Computed values

Q: What does r²SCAN give for neutral antisite Nb on the Ta sublattice (site 3 of 3) in tantalum niobium nitride (Ta₅NbN₃) (space group Cm, monoclinic) (27-atom supercell, referenced to the pure elements)?
A: The formation enthalpy is -0.05 eV.

Task: estimate the r²SCAN result for a (001) slab of lautite (CuAsS) (space group Pnma, orthorhombic) (5.5 Å thick film).
Answer: work function φ 4.84 eV

Task: estimate the PW91 result for a neutral missing Al atom in gallium aluminum nitride (Ga₂AlN₃) (space group P3m1, trigonal) (24-site supercell).
Answer: net spin magnetization integrated over the cell 3 μ_B and largest local magnetic moment (spin contribution) 0.669 μ_B

Q: What does PBEsol+D3(BJ) give for intermetallic BaAl₄ (space group I4/mmm, tetragonal) (remark: doubtful: it includes the strain energy of another functional's geometry)?
A: The formation enthalpy is -0.23 eV atom⁻¹.
In the lab, BaAl4 (I4/mmm) shows a formation enthalpy of -28 kcal/mol (298 K).

Task: estimate the GGA-PBEsol result for a (112̄0) slab of In₄NP₂As (space group R3m, rhombohedral) (8.1 Å thick film).
Answer: mean NN distance 2.381 Å, film thickness t from the outermost nuclear positions 7.169 Å and shortest nearest-neighbor distance 2.075 Å

Q: What does GGA-PBEsol give for platinum palladium silicide (Pt₃PdSi₄) (space group Pm, monoclinic)?
A: The lattice parameter along the a axis is 5.558 Å, the unit-cell edge length b is 3.578 Å and the unit cell dimension c is 5.955 Å.

Task: estimate the SevenNet-0 (machine-learned potential) result for the (100) surface of BaSrHf2O6 (space group I-42m) (8.7 Å film).
Answer: surface energy σ 1.18 J/m2

Q: What does GFN1-xTB (tight binding) give for neutral antisite C on the Ge sublattice (site 1 of 5) in SnSi₅Ge₅C (space group Pm, monoclinic) (24-site supercell)?
A: The electronic density of states near the Fermi level (within about 0.4 eV) is 0.292 states/eV per atom.

Q: What does PET-OMAD-S (machine-learned potential) give for a (112̄0) slab of strontium platinum arsenide (SrPtAs) (space group P6₃/mmc, hexagonal) (6.3 Å thick film)?
A: The surface energy σ is 0.97 J/m2.

Task: estimate the GGA-PBEsol result for a C-for-N substitution (next to 3 Ge and 1 Sn) in SnGe₂N₄ (space group Imma, orthorhombic) (1 in every 16 substituted).
Answer: substitutional energy 2.94 eV

Q: What does RPBE give for the (11-20) surface of In2AlNP2 (space group P3m1) (5.8 Å film)?
A: The ionization potential is 5.00 eV.

Task: estimate the GGA-PBEsol result for the (111) surface of MgZr3 (space group Pm-3m) (10.2 Å film).
Answer: electronic density of states near the Fermi level (within about 0.2 eV) 1.260 states/eV per atom